Calculated properties

Within hybrid DFT (HSE06), an Ag substitutional on Si (AgSi) in 4H-carborundum (at the h site of Si, total magnetic moment 1 μ_B for q = -2 and 0 μ_B for q = -3, metastable configuration for q = -3) (remark: such values missed their lab check) is found to have an emission linewidth at 0 K for hole capture by the -3 charge state of 0.32 eV.
Within DD-r2SCAN, the In-Au pair (InSi–AuSi) in elemental silicon (Si) (M_tot = 1 μ_B at q = +1, M_tot = 2 μ_B at q = 0) (remark: the spin is unsure; such values missed their lab check) is found to have a 0 K emission peak width (FWHM) for capture of a CBM electron by the +1 charge state of 0.08 eV and an emission linewidth at 0 K for hole capture by the 0 charge state of 0.05 eV.
Within HISS, the vacancy-Nb pair (VO–NbHf) in monoclinic hafnium(IV) oxide (on O bonded to 4 Hf at 2.20 Å on average, magnetization 0 μB per cell at charge +1 and 1 μB per cell at charge 0) (remark: the host also self-traps holes; such values missed their lab check) is found to have an emission linewidth at 0 K for hole capture by the 0 charge state of 0.51 eV.
Within DFT (r2SCAN), a Mg substitutional on Si (MgSi) in low quartz (silicon(IV) oxide) (M_tot = 1 μ_B at q = -1, M_tot = 0 μ_B at q = -2) (remark: such values missed their lab check) is found to have a 0 K emission peak width (FWHM) for capture of a CBM electron by the -1 charge state of 0.56 eV and an emission linewidth at 0 K for hole capture by the -2 charge state of 0.53 eV.
Within DD-r2SCAN, an As substitutional on N (AsN) in β-trisilicon tetranitride (P6_3/m, hexagonal) (on N bonded to 3 Si at 1.74 Å on average, magnetization 1 μB per cell at charge +1 and 0 μB per cell at charge 0, not the lowest-energy form at charge +1) (remark: one charge is never the lowest (negative U); such values missed their lab check) is found to have a 0 K emission peak width (FWHM) for capture of a CBM electron by the +1 charge state of 0.57 eV.
A Mn substitutional on Si (MnSi) in zincblende SiGe (ordered alloy, total magnetic moment 4 μB for q = -1 and 5 μB for q = -2) was studied in DD-r2SCAN (remark: such values missed their lab check), where its 0 K emission peak width (FWHM) for capture of a CBM electron by the -1 charge state equals 0.08 eV and its emission linewidth at 0 K for hole capture by the -2 charge state equals 0.07 eV.
Within DD-r2SCAN, a W interstitial defect (W(i)) in gallium mononitride (GaN) (μ_tot(q = +3) = 1 μB, μ_tot(q = +2) = 2 μB, q = +3 in a metastable atomic configuration) (remark: such values missed their lab check) is found to have a 0 K emission peak width (FWHM) for capture of a CBM electron by the +3 charge state of 0.42 eV.
An Ir substitutional on Al (IrAl) in α-aluminum(III) oxide (R-3c, rhombohedral) (M_tot = 3 μ_B at q = +3, M_tot = 2 μ_B at q = +2) was studied in hybrid DFT (HSE06) (remark: such values missed their lab check), where its 0 K emission peak width (FWHM) for capture of a CBM electron by the +3 charge state equals 0.66 eV.